Relaxed structures from a DFT study of Co on Zn's site in MgZn3Se4 (P-43m)

They can include metastable forms and reference structures, such as a clean host or a free molecule. Learned potentials proposed many of the starting structures, and made any amorphous part.

A periodic cell (CoMg6Se24Zn17, charge +1, net moment 4 μB), relaxed in r2SCAN:
48
Lattice="-5.7376 -5.7376 5.7376 -5.7376 5.7376 5.7376 -5.7376 0 -11.4751" pbc="T T T"
Se -7.203 1.533 -7.26
Zn -8.58 -2.835 -5.766
Mg -11.467 -0.014 -5.736
Mg -5.72 0.018 -5.748
Zn -8.637 2.905 -5.71
Se -7.196 -1.457 -4.283
Se -10.01 1.463 -4.274
Se -12.94 4.263 -4.269
Se -10.014 -4.202 -4.21
Se -12.933 -1.526 -4.206
Co -11.477 -2.871 -2.866
Zn -8.586 0.012 -2.899
Zn -2.869 -0.008 -2.869
Zn -11.476 2.866 -2.869
Zn -14.366 0.009 -2.841
Zn -5.741 2.858 -2.849
Se -7.202 -4.259 -1.472
Se -10.022 -1.521 -1.529
Se -4.266 -1.474 -1.477
Se -12.945 1.463 -1.465
Se -7.223 1.459 -1.464
Se -10.013 4.264 -1.468
Zn -8.588 -2.891 0.022
Mg -11.488 -0.012 0
Mg -5.734 -0.006 -0.009
Mg -0.02 0.019 0.013
Zn -8.608 2.864 0.008
Se -10.013 -4.26 1.474
Se -12.949 -1.467 1.482
Se -7.211 -1.463 1.463
Se -10.007 1.45 1.455
Se -4.274 1.478 1.471
Se -7.212 4.262 1.476
Zn -5.737 -2.879 2.847
Zn -2.884 -0.017 2.831
Zn -14.33 -0.016 2.907
Zn -8.607 -0.002 2.869
Zn -11.461 2.862 2.856
Zn -5.753 2.862 2.878
Se -7.203 -4.26 4.263
Se -10.006 -1.463 4.273
Se -4.267 -1.468 4.257
Se -7.206 1.452 4.283
Se -4.285 4.281 4.284
Zn -8.628 -2.891 5.711
Mg -11.482 -0.005 5.747
Zn -8.607 2.865 5.727
Se -9.993 1.46 7.201

A periodic cell (CoMg6Se24Zn17, charge +3), relaxed in r2SCAN:
48
Lattice="-5.7376 -5.7376 5.7376 -5.7376 5.7376 5.7376 -5.7376 0 -11.4751" pbc="T T T"
Se -7.144 1.619 -7.346
Zn -8.56 -2.753 -5.79
Mg -5.701 0.032 -5.758
Mg -11.456 -0.011 -5.746
Zn -8.667 2.975 -5.685
Se -7.187 -1.449 -4.282
Se -10.011 1.468 -4.29
Se -12.941 4.255 -4.27
Se -10.098 -4.112 -4.116
Se -12.876 -1.608 -4.129
Zn -8.556 0.05 -2.957
Co -11.49 -2.849 -2.861
Zn -2.88 -0.018 -2.868
Zn -11.488 2.865 -2.866
Zn -14.408 0.05 -2.78
Zn -5.75 2.865 -2.829
Se -10.095 -1.608 -1.605
Se -7.194 -4.248 -1.487
Se -4.267 -1.478 -1.477
Se -7.247 1.451 -1.467
Se -10.033 4.249 -1.461
Se -12.962 1.47 -1.44
Mg -11.517 -0.011 0.012
Mg -5.745 -0.016 -0.02
Mg -0.057 0.031 0.024
Zn -8.608 2.858 0.023
Zn -8.546 -2.97 0.075
Se -10.003 1.429 1.444
Se -10.037 -4.254 1.491
Se -7.228 -1.47 1.454
Se -12.97 -1.449 1.502
Se -4.302 1.493 1.486
Se -7.227 4.266 1.474
Zn -5.734 -2.88 2.829
Zn -2.906 -0.03 2.754
Zn -11.429 2.858 2.839
Zn -8.609 -0.007 2.869
Zn -5.801 2.873 2.894
Zn -14.328 -0.042 2.989
Se -7.193 -4.256 4.248
Se -4.264 -1.448 4.239
Se -9.996 -1.467 4.284
Se -7.216 1.433 4.29
Se -4.304 4.291 4.288
Zn -8.677 -2.971 5.667
Zn -8.613 2.859 5.71
Mg -11.484 -0.014 5.756
Se -9.977 1.451 7.199

A periodic cell (CoMg6Se24Zn17, charge +3, net moment 2 μB), relaxed in r2SCAN:
48
Lattice="-5.7376 -5.7376 5.7376 -5.7376 5.7376 5.7376 -5.7376 0 -11.4751" pbc="T T T"
Se -7.209 1.584 -7.275
Se -9.975 -1.46 -7.225
Se -10.028 4.283 -7.18
Zn -8.55 -2.82 -5.789
Mg -5.724 0.035 -5.764
Mg -11.488 -5.701 -5.712
Mg -11.466 -0.053 -5.735
Zn -8.665 2.919 -5.69
Se -7.196 -1.455 -4.292
Se -10.028 1.453 -4.274
Se -12.931 4.272 -4.261
Se -10.008 -4.154 -4.192
Se -12.939 -1.567 -4.181
Co -11.479 -2.877 -2.871
Zn -8.58 0.011 -2.923
Zn -2.867 -0.007 -2.869
Zn -11.476 2.858 -2.869
Zn -5.745 2.866 -2.858
Zn -14.376 0.01 -2.814
Se -7.195 -4.236 -1.489
Se -10.027 -1.566 -1.549
Se -4.252 -1.474 -1.467
Se -12.926 1.455 -1.461
Se -7.247 1.463 -1.486
Se -10.023 4.272 -1.475
Mg -11.492 -0.054 0
Mg -5.74 0.005 -0.016
Zn -8.611 2.859 0.015
Zn -8.554 -2.926 0.056
Se -10.013 1.436 1.449
Se -10.019 -4.261 1.48
Se -12.977 -1.468 1.492
Se -7.208 -1.47 1.469
Se -4.282 1.498 1.486
Se -7.222 4.262 1.469
Zn -2.898 -0.012 2.792
Zn -11.432 2.885 2.836
Zn -5.727 -2.869 2.855
Zn -14.312 -0.014 2.941
Zn -8.608 -0.004 2.867
Zn -5.777 2.882 2.9
Se -7.194 -4.259 4.257
Se -10.011 -1.469 4.27
Se -7.204 1.433 4.287
Zn -8.66 -2.928 5.674
Zn -8.601 2.856 5.72
Mg -11.476 0.008 5.753
Se -9.97 1.466 7.223

A periodic cell (CoMg6Se24Zn17, charge +3, net moment 4 μB), relaxed in r2SCAN:
48
Lattice="-5.7376 -5.7376 5.7376 -5.7376 5.7376 5.7376 -5.7376 0 -11.4751" pbc="T T T"
Se -7.16 1.552 -7.275
Se -9.986 -1.469 -7.217
Zn -8.549 -2.815 -5.782
Mg -11.456 -0.028 -5.746
Mg -5.708 0.012 -5.744
Zn -8.666 2.922 -5.696
Se -7.182 -1.466 -4.287
Se -10.014 1.452 -4.276
Se -12.93 4.266 -4.257
Se -10.06 -4.175 -4.191
Se -12.908 -1.529 -4.181
Co -11.481 -2.866 -2.866
Zn -8.551 0.021 -2.935
Zn -2.866 -0.002 -2.868
Zn -11.475 2.85 -2.871
Zn -5.75 2.86 -2.85
Zn -14.402 0.019 -2.805
Se -10.051 -1.524 -1.553
Se -7.192 -4.238 -1.497
Se -4.249 -1.473 -1.474
Se -12.942 1.455 -1.46
Se -7.232 1.458 -1.47
Se -10.021 4.266 -1.482
Zn -8.557 -2.914 0.039
Mg -11.5 -0.026 0.012
Mg -5.732 0 -0.009
Mg -0.03 0.019 0.007
Zn -8.609 2.86 0.006
Se -10 1.44 1.45
Se -10.015 -4.248 1.476
Se -12.968 -1.472 1.486
Se -7.21 -1.47 1.467
Se -4.283 1.496 1.496
Se -7.229 4.262 1.474
Zn -5.722 -2.87 2.846
Zn -2.91 -0.035 2.793
Zn -11.422 2.873 2.841
Zn -14.304 -0.032 2.942
Zn -8.609 -0.006 2.87
Zn -5.788 2.869 2.893
Se -7.199 -4.244 4.259
Se -10.011 -1.469 4.271
Se -7.215 1.441 4.29
Se -4.301 4.273 4.29
Zn -8.66 -2.918 5.691
Mg -11.484 0.003 5.747
Zn -8.604 2.862 5.729
Se -9.983 1.46 7.209

A periodic cell (CoMg6Se24Zn17, charge -1, net moment 2 μB), relaxed in r2SCAN:
48
Lattice="-5.7376 -5.7376 5.7376 -5.7376 5.7376 5.7376 -5.7376 0 -11.4751" pbc="T T T"
Zn -8.61 0.035 -8.561
Se -7.226 1.505 -7.194
Mg -5.764 0.036 -5.754
Mg -11.46 -5.714 -5.728
Zn -8.591 -2.877 -5.749
Mg -11.5 -0.034 -5.694
Zn -8.627 2.844 -5.731
Se -9.963 -4.266 -4.304
Se -7.199 -1.457 -4.269
Se -10.023 1.463 -4.252
Se -12.904 -1.511 -4.214
Co -11.454 -3.001 -2.898
Zn -14.313 -0.037 -2.898
Zn -2.868 -0.001 -2.868
Zn -11.476 2.87 -2.87
Zn -5.735 2.861 -2.877
Zn -8.645 -0.039 -2.832
Se -7.205 -4.255 -1.461
Se -10.057 -1.511 -1.514
Se -4.271 -1.47 -1.467
Se -12.934 1.47 -1.483
Se -7.211 1.47 -1.47
Se -10.005 4.293 -1.474
Zn -8.642 -2.812 -0.036
Mg -11.463 -0.032 -0.037
Mg -5.74 0.011 0.003
Zn -8.618 2.871 -0.012
Se -9.994 -4.266 1.464
Se -12.936 -1.477 1.467
Se -7.205 -1.463 1.47
Se -1.477 -1.445 1.479
Se -10.01 1.461 1.459
Se -4.273 1.481 1.461
Se -7.208 4.265 1.468
Zn -14.33 0.02 2.834
Zn -5.743 -2.875 2.878
Zn -8.61 -0.004 2.871
Zn -11.481 2.863 2.856
Zn -5.733 2.862 2.879
Se -7.223 -4.261 4.278
Se -10.016 -1.462 4.272
Se -4.281 -1.466 4.27
Se -7.207 1.461 4.28
Se -4.281 4.274 4.269
Mg -11.478 0.014 5.741
Zn -8.6 2.872 5.749
Zn -8.578 -2.807 5.776
Se -10.005 1.474 7.212

A periodic cell (CoMg6Se24Zn17, charge -3), relaxed in r2SCAN:
48
Lattice="-5.7376 -5.7376 5.7376 -5.7376 5.7376 5.7376 -5.7376 0 -11.4751" pbc="T T T"
Se -7.199 -1.459 -9.997
Zn -8.557 0.014 -8.47
Se -7.074 1.551 -7.339
Se -10.006 -1.51 -7.153
Se -9.995 4.263 -7.203
Mg -5.791 0.035 -5.802
Zn -8.551 2.719 -5.837
Mg -11.41 -5.707 -5.689
Zn -8.636 -2.996 -5.664
Mg -11.499 -0.074 -5.659
Se -7.207 -1.463 -4.282
Se -9.994 1.438 -4.264
Se -10.105 -4.189 -4.174
Se -12.847 -1.572 -4.173
Co -11.462 -2.874 -2.897
Zn -5.768 -2.873 -2.894
Zn -2.863 -0.002 -2.875
Zn -11.46 2.833 -2.877
Zn -8.654 -0.067 -2.792
Se -10.101 -1.579 -1.59
Se -7.219 -4.28 -1.495
Se -4.275 -1.474 -1.471
Se -12.938 1.442 -1.495
Se -7.17 1.488 -1.477
Se -9.992 4.285 -1.489
Zn -8.65 -2.788 -0.083
Mg -11.436 -0.071 -0.09
Mg -5.732 0.016 0.02
Zn -8.609 2.876 -0.034
Se -9.987 -4.29 1.439
Se -12.935 -1.512 1.396
Se -10.016 1.469 1.439
Se -7.201 -1.456 1.487
Se -4.242 1.451 1.485
Se -7.191 4.262 1.459
Zn -14.367 0.023 2.721
Zn -11.459 -2.853 2.811
Zn -5.74 -2.863 2.907
Zn -8.601 0.031 2.865
Zn -5.696 2.859 2.878
Se -10.005 -1.452 4.242
Se -7.213 -4.289 4.288
Se -7.183 1.466 4.287
Mg -11.474 0.02 5.71
Zn -8.558 -2.79 5.805
Zn -8.583 2.881 5.752
Se -10.025 1.491 7.195
Zn -8.555 -0.07 8.521

A periodic cell (CoMg6Se24Zn17, charge -2, net moment 1 μB), relaxed in r2SCAN with forces of up to 0.13 eV/Å left:
48
Lattice="-5.7376 -5.7376 5.7376 -5.7376 5.7376 5.7376 -5.7376 0 -11.4751" pbc="T T T"
Se -7.217 -1.445 -9.993
Zn -8.58 0.061 -8.527
Se -7.136 1.552 -7.274
Se -9.984 -1.471 -7.174
Mg -5.772 0.05 -5.777
Zn -8.599 2.772 -5.779
Mg -11.459 -5.714 -5.721
Zn -8.605 -2.944 -5.709
Mg -11.51 -0.06 -5.683
Se -10.046 -4.245 -4.258
Se -7.202 -1.456 -4.277
Se -12.886 -1.546 -4.183
Se -10.026 1.441 -4.247
Co -11.413 -2.883 -2.906
Zn -5.759 -2.87 -2.878
Zn -2.868 -0.006 -2.87
Zn -11.474 2.87 -2.869
Zn -5.748 2.863 -2.904
Zn -8.661 -0.072 -2.808
Se -7.216 -4.257 -1.469
Se -10.092 -1.519 -1.498
Se -4.277 -1.47 -1.462
Se -12.934 1.453 -1.489
Se -7.209 1.46 -1.475
Se -10.001 4.298 -1.481
Zn -8.63 -2.788 -0.039
Mg -11.474 -0.036 -0.027
Mg -5.748 0.008 0.016
Zn -8.619 2.872 -0.026
Se -12.963 -1.497 1.436
Se -9.985 -4.275 1.455
Se -7.2 -1.454 1.506
Se -10.019 1.479 1.457
Se -4.266 1.472 1.463
Se -7.202 4.26 1.464
Zn -14.345 0.041 2.787
Zn -5.731 -2.862 2.909
Zn -8.62 0.021 2.881
Zn -5.717 2.862 2.88
Se -7.228 -4.272 4.28
Se -10.028 -1.465 4.25
Se -7.199 1.471 4.291
Se -4.273 4.268 4.274
Mg -11.48 0.014 5.725
Zn -8.575 -2.792 5.782
Zn -8.601 2.874 5.761
Se -10.024 1.478 7.209
Zn -8.573 -0.054 8.552

A periodic cell (CoMg6Se24Zn17, net moment 3 μB), relaxed in r2SCAN:
48
Lattice="-5.7376 -5.7376 5.7376 -5.7376 5.7376 5.7376 -5.7376 0 -11.4751" pbc="T T T"
Se -7.196 1.486 -7.227
Mg -11.479 -5.723 -5.727
Zn -8.607 -2.867 -5.734
Mg -11.479 -0.006 -5.73
Mg -5.738 0.013 -5.745
Zn -8.608 2.869 -5.743
Se -12.94 -1.482 -4.251
Se -7.2 -1.463 -4.273
Se -10.007 1.471 -4.273
Se -10.019 -4.249 -4.246
Co -11.479 -2.862 -2.868
Zn -14.348 0 -2.862
Zn -8.605 0 -2.876
Zn -2.87 -0.006 -2.87
Zn -11.477 2.865 -2.869
Zn -5.738 2.865 -2.865
Se -7.202 -4.269 -1.474
Se -10.015 -1.483 -1.487
Se -4.27 -1.47 -1.471
Se -12.946 1.471 -1.463
Se -7.211 1.467 -1.468
Se -10.01 4.266 -1.466
Zn -8.604 -2.875 -0.007
Mg -11.475 -0.006 -0.005
Mg -5.74 -0.001 -0.002
Zn -8.606 2.867 0.001
Se -10.006 -4.266 1.471
Se -12.947 -1.469 1.47
Se -7.21 -1.469 1.465
Se -10.004 1.464 1.463
Se -4.277 1.466 1.472
Se -7.207 4.266 1.472
Zn -5.738 -2.874 2.864
Zn -14.348 -0.006 2.871
Zn -8.607 -0.004 2.868
Zn -2.869 -0.007 2.866
Zn -11.471 2.865 2.86
Zn -5.741 2.865 2.877
Se -7.21 -4.266 4.266
Se -10.005 -1.468 4.273
Se -4.271 -1.468 4.268
Se -7.209 1.463 4.273
Se -4.279 4.277 4.277
Zn -8.611 -2.877 5.742
Mg -11.478 0 5.74
Zn -8.607 2.867 5.735
Se -10.004 1.467 7.204
Se -7.207 4.266 7.204

A periodic cell (CoMg6Se24Zn17, charge +2, net moment 5 μB), relaxed in r2SCAN:
48
Lattice="-5.7376 -5.7376 5.7376 -5.7376 5.7376 5.7376 -5.7376 0 -11.4751" pbc="T T T"
Se -7.155 1.544 -7.267
Zn -8.561 -2.826 -5.773
Mg -11.464 -0.009 -5.745
Mg -5.707 -0.005 -5.733
Zn -8.651 2.909 -5.706
Se -7.2 -1.465 -4.275
Se -10.007 1.455 -4.273
Se -12.938 4.26 -4.264
Se -10.06 -4.187 -4.204
Se -12.909 -1.525 -4.191
Co -11.477 -2.867 -2.868
Zn -8.571 0.024 -2.903
Zn -2.867 -0.014 -2.869
Zn -11.473 2.86 -2.873
Zn -5.741 2.857 -2.844
Se -7.212 -4.249 -1.488
Se -10.049 -1.524 -1.539
Se -4.263 -1.469 -1.473
Se -12.945 1.46 -1.466
Se -7.219 1.46 -1.458
Se -10.014 4.258 -1.475
Zn -8.577 -2.894 0.033
Mg -11.492 -0.006 0.012
Mg -5.73 -0.005 -0.001
Mg -0.033 0.001 -0.005
Zn -8.608 2.858 0.013
Se -10.013 -4.25 1.474
Se -12.953 -1.472 1.482
Se -7.21 -1.463 1.464
Se -10.007 1.451 1.46
Se -4.264 1.485 1.489
Se -7.214 4.267 1.471
Zn -5.736 -2.878 2.844
Zn -2.89 -0.032 2.821
Zn -14.326 -0.03 2.917
Zn -8.608 -0.002 2.869
Zn -11.449 2.866 2.859
Zn -5.765 2.866 2.874
Se -7.205 -4.247 4.264
Se -10.006 -1.461 4.274
Se -4.265 -1.472 4.259
Se -7.205 1.452 4.278
Se -4.281 4.274 4.278
Zn -8.642 -2.894 5.704
Mg -11.489 -0.004 5.738
Zn -8.607 2.86 5.722
Se -9.997 1.464 7.195
Zn -8.647 0.026 8.64

A periodic cell (CoMg12Se48Zn35, charge +1, net moment 4 μB), relaxed in r2SCAN:
96
Lattice="5.7376 11.4751 5.7376 5.7376 5.7376 -11.4751 -5.7376 11.4751 -5.7376" pbc="T T T"
Se 1.462 18.727 -15.708
Zn 2.867 11.474 -14.342
Zn -0.006 14.353 -14.345
Zn 2.864 17.217 -14.328
Se 4.271 12.938 -12.938
Se 1.463 15.746 -12.938
Se 4.269 24.425 -12.941
Mg 5.742 5.76 -11.46
Mg -0.004 11.48 -11.472
Mg 5.738 11.474 -11.462
Zn 2.866 14.347 -11.479
Mg -0.003 17.228 -11.479
Zn 2.869 20.086 -11.472
Se 4.279 9.971 -9.971
Se 1.469 12.945 -10.006
Se 4.265 15.744 -10.008
Se -1.469 15.751 -10.012
Se 1.468 18.689 -10.005
Se 4.269 21.488 -10.009
Se 7.208 24.426 -10
Zn 2.868 5.744 -8.613
Co 5.74 8.616 -8.604
Zn -2.874 11.485 -8.607
Zn 2.863 11.48 -8.602
Zn 5.734 14.35 -8.609
Zn -0.004 14.35 -8.61
Zn 2.867 17.216 -8.613
Zn 8.606 17.211 -8.602
Zn 5.733 20.086 -8.609
Zn 2.867 22.954 -8.609
Se 4.285 7.245 -7.235
Se 1.463 10.004 -7.209
Se 7.195 9.98 -7.238
Se 4.271 12.943 -7.209
Se -1.473 12.951 -7.202
Se 1.47 15.746 -7.209
Se 7.205 15.744 -7.208
Se 4.265 18.682 -7.207
Se 1.47 21.483 -7.21
Se 7.205 21.481 -7.202
Se 4.269 24.421 -7.208
Zn 2.868 2.87 -5.74
Mg 0 5.739 -5.738
Zn -2.872 8.617 -5.737
Zn 2.865 8.615 -5.738
Mg 0 11.486 -5.735
Mg 5.739 11.475 -5.741
Zn 2.874 14.345 -5.746
Zn -2.864 14.366 -5.739
Zn 8.607 14.354 -5.737
Mg 0.005 17.225 -5.74
Mg 5.738 17.216 -5.74
Zn 2.866 20.085 -5.741
Zn 8.601 20.076 -5.739
Se 1.467 7.211 -4.272
Se -1.478 10.017 -4.263
Se 4.269 10.011 -4.269
Se 7.209 12.943 -4.276
Se 1.472 12.953 -4.268
Se -1.462 15.749 -4.262
Se 4.266 15.744 -4.268
Se 10.009 15.753 -4.271
Se 1.468 18.69 -4.262
Se 7.2 18.689 -4.262
Se 4.26 21.482 -4.264
Zn -0.003 2.876 -2.869
Zn 2.864 5.744 -2.871
Zn -0.005 8.612 -2.871
Zn 5.732 8.61 -2.868
Zn 2.867 11.481 -2.87
Zn 5.741 14.345 -2.875
Zn 0.009 14.353 -2.867
Zn 2.868 17.217 -2.872
Zn 0.002 20.098 -2.862
Zn 5.724 20.083 -2.865
Se 1.466 4.276 -1.47
Se 4.267 7.21 -1.47
Se 1.468 10.009 -1.473
Se 4.274 12.946 -1.471
Se -1.465 12.953 -1.467
Se 1.474 15.748 -1.465
Se 7.213 15.748 -1.473
Se 4.261 18.682 -1.461
Se 1.467 21.498 -1.458
Zn 2.866 8.613 -0.003
Mg 0.005 11.481 0.006
Mg 5.739 11.479 0.003
Zn 2.873 14.346 -0.003
Mg 0.007 17.225 0.002
Se 1.47 7.212 1.469
Se 4.269 10.009 1.471
Se 1.473 12.949 1.472
Se 7.205 12.951 1.468
Se 4.266 15.745 1.47
Zn 2.875 5.746 2.863
Se 4.271 12.946 4.27

A periodic cell (CoMg12Se48Zn35, charge -1, net moment 2 μB), relaxed in r2SCAN:
96
Lattice="5.7376 11.4751 5.7376 5.7376 5.7376 -11.4751 -5.7376 11.4751 -5.7376" pbc="T T T"
Mg 0.033 17.245 -17.171
Se 1.465 18.694 -15.692
Zn 2.863 11.482 -14.332
Zn 0.007 14.373 -14.336
Se 1.484 15.759 -12.945
Se 4.27 24.434 -12.936
Zn 2.877 8.637 -11.453
Mg 0.003 11.486 -11.475
Mg 5.726 11.466 -11.455
Zn 2.862 14.347 -11.486
Mg -0.011 17.25 -11.511
Zn 2.846 20.123 -11.508
Mg 5.733 22.966 -11.468
Se 4.23 10.041 -10.022
Se 7.211 12.939 -9.997
Se 1.457 12.966 -10.007
Se 4.269 15.748 -10.01
Se -1.463 15.76 -10.017
Se 1.476 18.688 -10.013
Se 4.272 21.49 -10.003
Co 5.697 8.651 -8.691
Zn 0.016 8.613 -8.604
Zn -2.867 11.482 -8.601
Zn 2.869 11.473 -8.626
Zn -0.012 14.35 -8.617
Zn 5.734 14.339 -8.609
Zn 2.863 17.22 -8.615
Zn 8.618 17.219 -8.589
Zn 5.736 20.098 -8.607
Zn 2.87 22.959 -8.614
Zn 2.9 5.779 -8.548
Zn 8.575 11.441 -8.549
Se 4.312 7.248 -7.236
Se 1.478 10.01 -7.205
Se 7.181 9.957 -7.241
Se -1.466 12.948 -7.203
Se 4.277 12.937 -7.206
Se 1.471 15.745 -7.21
Se 7.206 15.748 -7.204
Se 4.276 18.681 -7.205
Se 10.016 18.689 -7.19
Se 1.468 21.489 -7.21
Se 7.198 21.487 -7.209
Se 4.271 24.43 -7.208
Zn 2.902 8.572 -5.771
Mg 5.775 11.436 -5.775
Zn 2.872 2.878 -5.736
Mg 0.004 5.741 -5.734
Zn -2.869 8.615 -5.745
Mg 0.003 11.474 -5.744
Zn -2.894 14.303 -5.694
Zn 2.878 14.334 -5.75
Zn 8.621 14.366 -5.719
Mg -0.006 17.21 -5.739
Mg 5.749 17.221 -5.726
Zn 2.874 20.085 -5.745
Se 1.481 7.2 -4.271
Se -1.453 9.996 -4.278
Se 4.266 10.016 -4.279
Se 7.204 12.946 -4.278
Se 1.464 12.955 -4.271
Se 4.269 15.745 -4.271
Se -1.476 15.756 -4.267
Se 10.009 15.764 -4.256
Se 1.467 18.688 -4.276
Se 7.214 18.686 -4.259
Se 4.271 21.487 -4.27
Zn 0.002 2.884 -2.852
Zn 2.863 5.729 -2.867
Zn 0.007 8.597 -2.884
Zn 5.736 8.611 -2.891
Zn -2.865 11.493 -2.905
Zn 2.863 11.472 -2.88
Zn 5.742 14.34 -2.872
Zn -0.015 14.355 -2.872
Zn 2.867 17.216 -2.872
Zn -0.003 20.087 -2.867
Se 1.475 4.267 -1.45
Se -1.457 7.214 -1.471
Se 4.273 7.213 -1.475
Se 1.467 10.006 -1.468
Se -1.459 12.948 -1.465
Se 4.263 12.946 -1.47
Se 7.202 15.742 -1.468
Se 1.465 15.758 -1.466
Se 4.272 18.682 -1.473
Se 1.464 21.493 -1.468
Zn 2.861 8.599 0.001
Mg 0.003 11.487 0
Mg 5.739 11.482 0.001
Zn 2.867 14.355 -0.001
Se 4.267 10.012 1.466
Se 1.476 12.951 1.476
Se 7.204 12.953 1.474
Se 4.265 15.754 1.475
Se 1.471 18.696 1.472

A periodic cell (CoMg12Se48Zn35, net moment 3 μB), relaxed in r2SCAN:
96
Lattice="5.7376 11.4751 5.7376 5.7376 5.7376 -11.4751 -5.7376 11.4751 -5.7376" pbc="T T T"
Se 1.458 18.708 -15.722
Zn 2.869 11.472 -14.342
Zn 2.863 17.215 -14.342
Zn 2.867 22.943 -14.343
Se 4.27 12.944 -12.94
Se 1.466 15.745 -12.944
Mg 5.741 5.752 -11.463
Zn 2.871 8.612 -11.466
Mg 0.001 11.476 -11.471
Mg 5.736 11.474 -11.463
Zn -2.868 14.343 -11.477
Zn 2.864 14.345 -11.476
Mg -0.002 17.222 -11.479
Zn 2.861 20.086 -11.485
Se 4.291 9.986 -9.982
Se 1.47 12.945 -10.002
Se -1.471 15.748 -10.006
Se 4.268 15.746 -10.008
Se 1.47 18.686 -10.008
Se 4.266 21.483 -10.012
Zn 2.875 5.744 -8.607
Zn -0.002 8.604 -8.604
Co 5.742 8.605 -8.604
Zn 2.873 11.466 -8.611
Zn -0.004 14.343 -8.605
Zn 5.733 14.345 -8.607
Zn 2.867 17.212 -8.611
Zn 5.733 20.084 -8.607
Zn 2.868 22.946 -8.611
Zn 5.733 25.821 -8.607
Se 4.287 7.23 -7.227
Se 1.466 10.009 -7.206
Se 7.187 9.991 -7.228
Se -1.474 12.946 -7.202
Se 4.269 12.942 -7.208
Se 1.472 15.744 -7.208
Se 7.205 15.745 -7.208
Se 4.268 18.681 -7.207
Se 10.005 18.688 -7.203
Se 1.47 21.482 -7.207
Se 7.207 21.482 -7.204
Se 4.269 24.417 -7.207
Mg 0.004 5.739 -5.738
Zn -2.871 8.61 -5.74
Zn 2.875 8.605 -5.747
Mg -0.001 11.479 -5.734
Mg 5.742 11.471 -5.742
Zn -2.875 14.348 -5.735
Zn 2.872 14.342 -5.74
Zn 8.604 14.347 -5.739
Mg 0.005 17.216 -5.737
Mg 5.738 17.214 -5.736
Zn 2.869 20.08 -5.738
Se 1.473 7.212 -4.272
Se -1.474 10.01 -4.267
Se 4.27 10.006 -4.269
Se 1.472 12.948 -4.269
Se 7.209 12.944 -4.272
Se -1.466 15.747 -4.271
Se 4.268 15.745 -4.267
Se 10.005 15.747 -4.27
Se 1.47 18.687 -4.266
Se 7.205 18.685 -4.268
Se 4.266 21.482 -4.265
Zn -0.002 2.871 -2.871
Zn 2.863 5.736 -2.868
Zn -0.002 8.607 -2.873
Zn 5.737 8.604 -2.869
Zn 2.868 11.472 -2.872
Zn 0 14.344 -2.872
Zn 5.74 14.342 -2.871
Zn 2.865 17.211 -2.868
Zn -0.001 20.086 -2.868
Zn 2.864 22.949 -2.867
Se 1.464 4.272 -1.468
Se 4.269 7.206 -1.469
Se 1.468 10.008 -1.472
Se -1.466 12.946 -1.467
Se 4.271 12.944 -1.47
Se 1.468 15.745 -1.47
Se 7.212 15.746 -1.472
Se -1.47 18.683 -1.469
Se 4.267 18.681 -1.467
Se 1.464 21.488 -1.464
Zn 2.867 8.607 -0.005
Mg 0.004 11.479 0.003
Mg 5.74 11.477 0.002
Zn 2.87 14.345 -0.005
Mg 0.002 17.217 0.002
Se 1.472 7.212 1.473
Se 4.267 10.008 1.467
Se 1.473 12.95 1.472
Se 7.207 12.949 1.47
Se 4.268 15.746 1.467
Se 1.471 18.687 1.472
Zn 2.871 11.473 2.871

A periodic cell (CoMg6Se24Zn17, charge +2, net moment 5 μB), relaxed in HSE06:
48
Lattice="-5.7376 -5.7376 5.7376 -5.7376 5.7376 5.7376 -5.7376 0 -11.4751" pbc="T T T"
Se -7.211 1.547 -7.26
Se -10.032 4.295 -7.177
Zn -8.575 -2.844 -5.76
Mg -5.714 0.031 -5.773
Mg -11.5 -5.707 -5.703
Mg -11.467 -0.028 -5.717
Zn -8.639 2.894 -5.717
Se -7.186 -1.441 -4.298
Se -10.012 1.467 -4.275
Se -12.939 4.267 -4.266
Se -10.005 -4.193 -4.215
Se -12.944 -1.53 -4.208
Co -11.475 -2.864 -2.868
Zn -8.586 0.01 -2.911
Zn -2.871 0 -2.871
Zn -11.475 2.871 -2.87
Zn -5.735 2.862 -2.853
Zn -14.364 0.01 -2.826
Se -7.189 -4.266 -1.478
Se -10.013 -1.524 -1.527
Se -4.262 -1.481 -1.472
Se -12.942 1.472 -1.466
Se -7.224 1.458 -1.474
Se -10.014 4.269 -1.472
Zn -8.592 -2.901 0.003
Mg -11.488 -0.022 -0.02
Mg -5.735 -0.003 -0.008
Zn -8.619 2.868 -0.009
Se -10.007 1.442 1.45
Se -10.012 -4.262 1.471
Se -12.952 -1.458 1.474
Se -7.219 -1.476 1.461
Se -4.29 1.472 1.479
Se -7.22 4.253 1.479
Zn -2.881 -0.019 2.825
Zn -5.741 -2.876 2.85
Zn -14.331 -0.018 2.911
Zn -8.609 -0.001 2.866
Zn -11.451 2.866 2.85
Zn -5.762 2.863 2.887
Se -7.204 -4.265 4.269
Se -10.003 -1.473 4.282
Se -4.264 -1.458 4.264
Se -7.209 1.436 4.292
Zn -8.623 -2.901 5.728
Zn -8.595 2.868 5.743
Mg -11.478 -0.002 5.751
Se -9.993 1.46 7.212
